DFT results

Formula & Symmetry & Case & Theory & Remark & Result \\
\hline
non-crystalline In–Ga–Zn oxide with [In]:[Ga]:[Zn] = 2:1:2 & - & In atom (neighbours O at 2.07, 2.12, 2.23 and 2.31 Å; H at 1.83 Å; nearest metal Zn at 3.17 Å; 1.83 Å from the defect) at an O vacancy holding one H (charge +1; as H on metal; the missing O was bonded to 3 In; nearest metals In at 2.1 Å, In at 2.1 Å, In at 2.6 Å, In at 3.3 Å and Zn at 3.5 Å) & LAK on r2SCAN geometries & such values missed their lab check, which had only other elements; a learned potential made the glass & quadrupole coupling constant C_Q of ¹¹⁵In 221 MHz; quadrupole asymmetry parameter η 0.77 \\
amorphous SiO$_2$ with a surface OH density of 4.1 nm⁻² & - & C atom (in a molecule with no bond to the surface; bonded to 3 H and C) of intact adsorbed BuSH, coverage 0.69 per nm² & r2SCAN on r2SCAN+rVV10 geometries & one small patch, and a learned potential made the glass; the surface is metastable, as it has a lower form & Bader atomic charge q(C) in the electronic ground state 0.02 e; Bader charge of C with the core hole (hole charge included) -1.10 e; increase in the adsorbate's Bader electron population with the core hole (an overestimate of the charge transfer) 0.06 \\
hexagonal SiC & No. 186 & 4H polytype, in tension along [10-10], other stresses relaxed & r2SCAN & not checked against measurements & ε$_{eng}$ at peak tensile stress 17.5 % \\
amorphous InGaZnO$_4$ generated with a cooling rate of 3 K/ps & - & O atom (bonded to 1 In and 2 Ga; 2.90 Å from the defect) at interstitial H (charge +1; as a hydroxyl; nearest metals In at 2.5 Å, In at 2.7 Å, In at 2.7 Å, Zn at 2.7 Å and Ga at 2.7 Å) & HSE06 on r2SCAN geometries & such values missed their lab check; a learned potential made the glass & nuclear quadrupole coupling constant C_Q of ¹⁷O 5.05 MHz \\
gaseous Ru(CO) & - & name: carbonylruthenium & ωB97X-D3(BJ) & - & Hirshfeld charge q(Ru) 0.21 e; Hirshfeld charge on the CO ligand -0.21 e; spin population (Hirshfeld) of the ruthenium atom 1.98; spin population (Hirshfeld) of coordinated CO 0.02 \\
neutral C atom interacting with a neutral Rb atom in vacuum & - & lowest electronic state found, relative to the separate atoms & scalar-relativistic PBE0 & not checked against measurements & pair interaction energy at an interatomic distance of 0.9 Å 72.03 eV; pair interaction energy at an interatomic distance of 1 Å 44.52 eV; pair interaction energy at an interatomic distance of 1.1 Å 27.64 eV; pair interaction energy at an interatomic distance of 1.2 Å 17.35 eV; pair interaction energy at an interatomic distance of 1.3 Å 11.05 eV; pair interaction energy at an interatomic distance of 1.4 Å 7.131 eV \\
Al at the Σ17 (410)[001] symmetric tilt grain boundary in fcc Cu & - & one solute atom per 0.79 nm² & r2SCAN & only its sign was checked against measurements & change in Griffith work of interfacial separation per solute atom (Rice-Wang, negative if embrittling), solute kept at the site where cleavage finds it 0.09 eV; segregation-induced change in ideal work of fracture per unit area, solute staying at its as-cleaved site 0.02 J m-2 \\
Si(100)-(2×1):H,OH (one OH and one H per dimer, every OH on the same side of the row) after substituting Cl for 1.7 OH per nm² & - & removal of one surface atom as SiCl2(g), 1.18 nm² cell & HSE06//r2SCAN+rVV10 & not checked against measurements; an upper bound & removal energy of the most easily removed site found, with surface species providing any ligands 5.75 eV \\
O-vacancy defect in an a-In-Zn-O film composition of In:Zn = 1:1 (atomic) & - & mean over samples, Fermi level at the conduction band minimum, against ½O2 & HSE06 & a learned potential made the glass; not checked against measurements & E$_{form}$,min + E$_{mig}$ (long-range), charge +2 2.77 eV \\
atomic H adsorbed on Ru(0001) precovered with 10.1 H per nm² & - & 1.59 nm² cell & rev-vdW-DF2 & the search may have missed a lower arrangement of the layer & sum of net atomic Bader charges over the adsorbate -0.24 e; ΔΦ (after minus before adsorption) 0.00 eV; maximum harmonic vibrational wavenumber of the adsorbate 1140 cm⁻¹ \\
bare RuAl(110) following sulfur adsorption, 8.0 × 10¹⁴ cm⁻² S added & - & 1.00 nm² cell & r2SCAN+rVV10 & r2SCAN+rVV10's magnetism here may be an artefact & pre-modification mean Bader charge of surface Ru that becomes bonded to 2 added S -1.83 e; mean QTAIM (Bader) atomic charge of surface Ru in the modified surface, 2 added S attached -1.14 e; initial mean bond distance to back-bonded Al neighbors, intact bonds, for surface Ru that takes up 2 added S 2.577 Å; mean Ru–Al back-bond length after modification, intact back bonds of surface Ru bonded to 2 added S 2.625 Å \\
AlN(10-10), with one NH2 on each top Al and one H on each top N, after replacing 1.1 NH2 per nm² by F & - & 0.93 nm² cell & r2SCAN+rVV10 & - & mean net atomic charge (Bader) of added F with 1 Al neighbours -0.90 e; d(F-Al), mean for added F bonded to 1 Al 1.693 Å \\
zincblende BP & No. 216 & Ge on the P site & r2SCAN with HSE06 band edges & may be too deep; only probably shallow; this method missed its lab check & E(-1/0) - E$_{VBM}$ 0.25 eV; E$_{CBM}$ - E(-1/0) 1.71 eV \\
cubic Ir & No. 225 & N interstitial at the 1/2⟨110⟩ edge dislocation, Burgers vector 1/2⟨110⟩, line along ⟨112⟩, glide plane (111), one defect per 9.4 Å of line & RPBE on PBEsol geometries & the same calculation in r2SCAN missed its lab check in other metals; the core shifts or is rebuilt, so it depends on the defects' spacing & defect–dislocation binding energy, positive for attraction 2.06 eV \\
cubic Nb & No. 229 & bound vacancy–hydrogen pair, vacancies in equilibrium, under 1 bar of H2, if no compound forms & r2SCAN & not checked against measurements & base-10 logarithm of the solid solubility of hydrogen at 100 °C in atoms per matrix atom -29.6; base-10 logarithm of the solid solubility of hydrogen at 400 °C in atoms per matrix atom -17.5; base-10 logarithm of the solid solubility of hydrogen at 800 °C in atoms per matrix atom -11.8 \\
OH-terminated amorphous Al$_2$O$_3$ (7.2 OH nm⁻²) & - & reaction [C2H3O2]* + Mo(CO)6 → [C2H3O2]Mo(CO)5* + CO at a full inhibitor layer of acetic acid (bound by AcOH + OH* → C2H3O2* + H2O; 5.4 per nm²), less one molecule per cell,, 1.11 nm² cell, gas at 10 Pa & transition-state theory on ωB97M-V//r2SCAN+rVV10 & not checked against measurements; one patch of a glass that a learned potential made; the reference layer relaxed to a lower form; the slab has a lower form; with estimated vibrations & Arrhenius activation energy of the reaction from the adsorbed state at 250 °C 1.30 eV; log k (base 10, k in s⁻¹) for the surface reaction from the adsorbed state at 250 °C -0.3; log k$_b$ (base 10, backward reaction, s⁻¹) at 250 °C 7.5; log10 of the reaction probability at 250 °C -10.2 \\
wurtzite AlN with B on 8.33% of the cation sites & - & (0001) film at +1% biaxial strain, one quasi-random Al44B4N48 cell, single domain & r2SCAN & not checked against measurements & elastic constant C$_{11}$ 400 GPa; elastic constant C$_{12}$ 126 GPa; elastic constant C$_{13}$ 109 GPa; elastic constant C$_{33}$ 367 GPa; elastic constant C$_{44}$ 131 GPa \\
P4mm PbTiO$_3$(001) ferroelectric capacitor with SrO-terminated SrRuO$_3$(001) top and bottom electrodes in short circuit & - & 17 cation planes thick, ending in TiO2, at -2% biaxial strain, cubic perovskite SrRuO3 strained to fit the film, abrupt single-domain model & PBEsol on r2SCAN+rVV10 geometries & not checked against measurements; sensitive to spin; carriers spilled into the film in r2SCAN+rVV10, so barriers and fields reflect a pinned band edge, not the interface & out-of-plane electric field E$_z$ inside the film (negative if antiparallel to P) -5.7 MV/cm \\
gaseous FeI2(CO)3⁺ & - & doublet, rearranged, cation of: tricarbonyldiiodoiron & B2GP-PLYP-D3(BJ)//ωB97X-D3(BJ) & a ground state's spin is unsure; lacks the spin-orbit correction & electronic energy of the sextet relative to the doublet 0.10 eV \\
[Cu(NH$_3$)(OH)(H$_2$O)$_3$]⁺ in aqueous solution & - & square pyramidal, doublet & B3LYP-D4/C-PCM with no outer waters & - & internuclear distance between the most positively charged H and the O bonded to it 0.972 Å; ZPVE 325.3 kJ/mol; CN(Cu) 5 \\
reaction H2* → 2 H* on Mo(110) precovered with 1.1 PhEt per nm² & - & 1.75 nm² cell, PhEt: ethylbenzene & rev-vdW-DF2 & not checked against measurements; it may split as it lands & Δ$_r$E for separately adsorbed species -1.01 eV \\
wurtzite ZnO alloyed with Cd at 16.7% of the cation sites & - & stress-free, one quasi-random Zn40Cd8O48 cell, single domain & LDA & the same calculation in r2SCAN+rVV10 missed its lab check; the gap is narrow, which makes responses unsure & d33 14.9 pm/V; d31 -7.4 pm/V; d15 -16.7 pm/V; effective d33,f of a film clamped by its substrate, along c 6.54 pm/V \\
reaction Cu(acac)2(g) + 2 [AlCl3]2(g) + 4 H2(g) → CuAl2(s) + 2 Al(acac)Cl2(g) + 8 HCl(g) & - & acac: acetylacetonate & rev-vdW-DF2 & this method missed its lab check, putting depositions too far uphill & electronic energy of reaction 4.37 eV; Gibbs free energy of reaction at 200 °C and 1 bar partial pressure of each gas 2.24 eV; Gibbs free energy of reaction at 300 °C and 1 bar partial pressure of each gas 1.80 eV; Gibbs free energy of reaction at 400 °C and 1 bar partial pressure of each gas 1.37 eV \\
Cr-substituted polar orthorhombic ZrO$_2$ with Cr on 6.25% of cation sites and 1.56% of the O sites vacant to compensate it & - & stress-free, one quasi-random Zr30Cr2O63 cell, single domain, axis 1 the long one and 3 along the polarization as counted from fluorite & PBEsol & not checked against measurements & piezoelectric tensor component e$_{33}$ -1.57 C/m²; piezoelectric tensor component e$_{31}$ -1.15 C/m²; piezoelectric tensor component e$_{32}$ -1.49 C/m²; piezoelectric tensor component e$_{15}$ -0.17 C/m²; piezoelectric tensor component e$_{24}$ 0.69 C/m² \\